Formula & Case & Theory & Remark & Result \\
\hline
amorphous In-Ga-Zn-O (In:Ga:Zn = 3:2:1) & O atom (neighbours Ga at 1.87 Å (which has 4 O), Zn at 1.95 Å (4 O), In at 2.07 Å (4 O); 3.2 Å from the defect) at an O vacancy (charge +2; the missing O was bonded to 1 In and 2 Ga; nearest metals In at 1.9 Å, Ga at 2.2 Å, Ga at 2.7 Å, Ga at 3.4 Å and Ga at 3.5 Å) & LAK on r2SCAN geometries & such values missed their lab check; a learned potential made the glass; includes a lasting rearrangement of the glass; the sign means little, as η is near 1 & ¹⁷O QCC (C_Q) -3.96 MHz; EFG asymmetry parameter η 1 \\
In2O3 in the amorphous phase & O atom (bonded to 4 In; 3.80 Å from the defect) at an O vacancy (charge 0; the missing O was bonded to 3 In; nearest metals In at 1.9 Å, In at 2.0 Å, In at 2.3 Å, In at 2.5 Å and In at 3.4 Å) & r²SCAN & such values missed their lab check; a learned potential made the glass; it may ionize in a larger cell; includes a lasting rearrangement of the glass; the sign means little, as η is near 1 & ¹⁷O QCC (C_Q) -2.75 MHz; EFG asymmetry parameter η 1 \\
amorphous In-Ga-Zn oxide (In:Ga:Zn = 4:1:1) & O atom (bonded to 4 In; 3.19 Å from the defect) at interstitial H (charge +1; as a hydroxyl; nearest metals In at 2.5 Å, Zn at 2.5 Å, In at 2.6 Å, In at 2.8 Å and In at 3.0 Å) & HSE06 on r2SCAN geometries & such values missed their lab check; a learned potential made the glass; the sign means little, as η is near 1 & ¹⁷O QCC (C_Q) -1.91 MHz \\
a-In-Ga-O (cation ratio In:Ga = 1:2) & O atom (bonded to 3 Ga; 3.84 Å from the defect) at interstitial H (charge -1; as a hydroxyl; nearest metals Ga at 2.5 Å, Ga at 2.6 Å, In at 2.6 Å, Ga at 2.8 Å and In at 2.8 Å) & LAK on r2SCAN geometries & such values missed their lab check; a learned potential made the glass; metals trap two of the electrons, and in HSE06 such forms are almost never as stable as charge +1; includes a lasting rearrangement of the glass & ¹⁷O QCC (C_Q) 4.51 MHz \\
amorphous In-Zn oxide (In:Zn = 1:3) & O atom (bonded to 1 In and 3 Zn; 3.91 Å from the defect) at interstitial H (charge -1; as H on metal; nearest metals Zn at 1.5 Å, Zn at 1.8 Å, Zn at 2.1 Å, Zn at 2.7 Å and Zn at 3.1 Å) & LAK on r2SCAN geometries & such values missed their lab check; a learned potential made the glass; usually not the lowest form at this charge & ¹⁷O QCC (C_Q) 3.18 MHz \\
a-In-Ga-O (cation ratio In:Ga = 1:5) & O atom (bonded to 3 Ga at 1.83 to 1.86 Å), pristine, quenched model 8 & r²SCAN & such values missed their lab check; a learned potential made the glass & ¹⁷O QCC (C_Q) 5.05 MHz; EFG asymmetry parameter η 0.39 \\
amorphous In-Ga-Zn oxide (In:Ga:Zn = 1:4:1) & O atom (bonded to 1 In and 2 Ga; 2.84 Å from the defect) at an O vacancy (charge 0; the missing O was bonded to 3 Ga; nearest metals Ga at 1.2 Å, Ga at 1.7 Å, Ga at 3.0 Å, Zn at 3.1 Å and Ga at 3.5 Å) & HSE06 on r2SCAN geometries & such values missed their lab check; a learned potential made the glass & ¹⁷O QCC (C_Q) 5.04 MHz \\
amorphous In-Ga-Zn-O (In:Ga:Zn = 2:3:1) & O atom (bonded to 3 In and 1 Ga at 1.92 to 2.63 Å), pristine, quenched model 4 & HSE06 on r2SCAN geometries & such values missed their lab check; a learned potential made the glass & ¹⁷O QCC (C_Q) 2.59 MHz \\
amorphous In-Ga oxide (In:Ga = 2:1) & O atom (bonded to 1 In and 2 Ga at 1.84 to 2.10 Å), defect-free, quenched sample 3 & r²SCAN & such values missed their lab check; a learned potential made the glass & ¹⁷O QCC (C_Q) 4.62 MHz; EFG asymmetry parameter η 0.28 \\
a-In-Zn-O (cation ratio In:Zn = 1:2) & O atom (bonded to 1 In and 3 Zn; 2.73 Å from the defect) at an O vacancy holding one H (charge -1; as H on metal; the missing O was bonded to 2 In and 2 Zn; nearest metals Zn at 1.9 Å, In at 2.1 Å, In at 2.3 Å, Zn at 2.7 Å and Zn at 3.2 Å) & r²SCAN & such values missed their lab check; a learned potential made the glass; it may ionize in a larger cell; metals trap two of the electrons, and in HSE06 such forms are almost never as stable as charge +1 & ¹⁷O QCC (C_Q) 1.62 MHz; EFG asymmetry parameter η 0.88 \\
amorphous In-Ga-Zn-O (In:Ga:Zn = 3:1:1) & O atom (bonded to 3 In and 1 Zn; 2.58 Å from the defect) at an O vacancy holding one H (charge +1; as H on metal; the missing O was bonded to 4 In; nearest metals In at 2.1 Å, In at 2.2 Å, In at 2.6 Å, In at 2.6 Å and In at 3.7 Å) & HSE06 on r2SCAN geometries & such values missed their lab check; a learned potential made the glass & ¹⁷O QCC (C_Q) 2.73 MHz \\
amorphous In-Ga-Zn-O (In:Ga:Zn = 2:1:2) & O atom (bonded to 1 Ga and 3 Zn; 3.47 Å from the defect) at an O vacancy holding two H (charge +2; as one H on metal and a hydroxyl; the missing O was bonded to 2 In and 1 Zn; nearest metals In at 1.8 Å, Zn at 2.5 Å, Zn at 2.7 Å, In at 2.8 Å and Zn at 3.2 Å) & HSE06 on r2SCAN geometries & such values missed their lab check; a learned potential made the glass; the structure isn't a minimum in HSE06; includes a lasting rearrangement of the glass & ¹⁷O QCC (C_Q) 2.55 MHz \\